Calculated properties

According to MACE-MPA-0 (machine-learned potential), RbKAu2 in Fm-3m (at 1 GPa) has a mean atomic volume of 32.2 Å³ per atom.

At the LDA level, LiBeP in P4/nmm (+1.5% biaxial strain in the (001) plane) shows an energy difference ΔE with respect to the unstrained lattice of 3.199 meV/atom and a mean in-plane stress σ∥ (positive = tensile) of 2.679 GPa.

According to Stillinger-Weber (force field), ordered Hg0.5Zn0.5Se0.5Te0.5 in R3m (-1% uniaxial strain along [0001]) has a min. optical phonon freq. at Γ (imag. as negative) of 56.56 cm⁻¹.

At the PBEsol level, Hf4Ni7Ge6 in Im-3m (+0.8% uniaxial strain along [001]) shows a DOS near EF (about ±0.4 eV) of 0.742 states/eV per atom, an energy difference ΔE with respect to the unstrained lattice of 0.425 meV/atom and a uniaxial normal stress (compression negative) of 1.323 GPa.

At the MACE-MPA-0 (machine-learned potential) level, Rb2MgC2O6 in R-3m shows a ΔEf of -2.03 eV/atom.

At the LDA level, AuInClBr in Amm2 (remark: doubtful) shows a DOS near EF (about ±0.2 eV) of 0.114 states/eV per atom.

According to r2SCAN+D3(BJ), SnW2MoS8 in P3m1 (-3% uniaxial strain along [11-20]) has an a of 3.266 Å, a lattice parameter c of 24.68 Å, a density of 6.231 g/cc, a mean nearest-neighbour distance of 2.430 Å, a minimum first-shell coordination distance d_min of W of 2.410 Å and a longest center-to-vertex distance in the W coordination polyhedron of 2.440 Å.

According to PBEsol, In2Ga3AlN6 in P3m1 has an electron effective mass m* of 0.12 m_0.

According to PBEsol, Ga2AlPAs2 in P3m1 (+0.75% biaxial strain in the (11-20) plane) has a min. optical phonon freq. at Γ (imag. as negative) of 55.93 cm⁻¹.

According to MACE-MPA-0 (machine-learned potential), Bi2AlFeO6 in Amm2 has a min. optical phonon freq. at Γ (imag. as negative) of 61.66 cm⁻¹.

At the PBE level, ordered Sc0.8Ga0.2N in R-3m (on the lattice of Sc4InN5) shows a calculated band gap Eg of 0.47 eV.

According to BLYP+D3(BJ), Mg2CdZnTe4 in P3m1 has a C13 of 29.47 GPa, a C33 of 74.15 GPa, a C44 of 10.19 GPa, a Voigt-Reuss-Hill Poisson ratio ν_VRH of 0.366, a polycrystalline longitudinal sound velocity of 3.543 km/s and a vt (polycrystal) of 1.626 km/s.

At the CHGNet 0.3.0 (machine-learned potential) level, LaAlLu2O6 in Amm2 (remark: without LO-TO splitting) shows a top zone-centre optical mode of 615 cm⁻¹.

At the WC level, YAlN2 in I41/amd shows an electron effective mass m* of 0.34 m_0.

According to vdW-DF-cx, SrPbO3 (strontium plumbate) in Pm-3m has a DOS near EF (about ±0.2 eV) of 0.144 states/eV per atom.

According to PBEsol, ordered MnSe0.5Te0.5 in P2/m (-1.5% uniaxial strain along [001]) has a magnetic moment per atom of 0.00 μB per atom.

At the PBEsol level, cubic cesium lead triiodide shows a calculated band gap Eg of 1.20 eV.

According to PBEsol, ordered In0.75Ga0.25S in I-42m has a mean atomic volume of 23.2 Å³ per atom.

At the revPBE level, In7P4As3 in Cm (remark: doubtful: it includes the strain energy of another functional's geometry) shows a ΔEf of -0.25 eV/atom.

At the r2SCAN level, TaW6Mo in P2/m (+2% biaxial strain in the (001) plane, other dimensions held) shows a DOS near EF (about ±0.2 eV) of 0.388 states/eV per atom.

According to SCAN, YLuAl2O6 in R3 has a harmonic average of the effective mass of holes over crystal directions of 0.951 m_0.

At the PBEsol level, CdZnTiSe4 in I-4 (+3% biaxial strain in the (001) plane) shows a calculated direct gap Eg,dir of 1.362 eV.

At the PBE level, Mn4Al3B2 in P4/mmm shows a magnetic moment per atom of 0.53 μB per atom.

According to MACE-MPA-0 (machine-learned potential), columbite titania (-0.8% uniaxial strain along [001]) has a min. optical phonon freq. at Γ (imag. as negative) of 114.0 cm⁻¹.

According to LDA, a nanosheet of GeI2 (germanium diiodide) has an electron affinity (EA) of 4.23 eV.

According to PET-OMAD-S (machine-learned potential), LiZn2InSe4 in I-42m has a bulk modulus B0 of 46 GPa.

At the GW (G0W0@PBE) level, Be4Se3S in P-43m shows a calculated band gap Eg of 3.68 eV.

According to rev-vdW-DF2, MgSnO2 in P4/nmm has a mean atomic volume of 17.4 Å³ per atom.

At the PBE level, W2MoGeSi5 in Cm (+1.5% biaxial strain in the (001) plane) shows an energy difference ΔE with respect to the unstrained lattice of 9.109 meV/atom and a mean in-plane stress σ∥ (positive = tensile) of 6.894 GPa.

According to PET-OMat-S (machine-learned potential), ordered Mg0.75Zn0.25Se in Pm-3m has a bulk modulus B0 of 58 GPa.

At the PBE level, LiMnAsO4 (lithium manganese arsenate) in I-4 shows a ΔEf of -1.57 eV/atom.

At the PBEsol level, L12 LaPd3 (-3% biaxial strain in the (001) plane) shows a Fermi-surface average of vF of 7.107 10⁵ m/s, an energy difference ΔE with respect to the unstrained lattice of 21.33 meV/atom and a mean in-plane stress σ∥ (positive = tensile) of -6.806 GPa.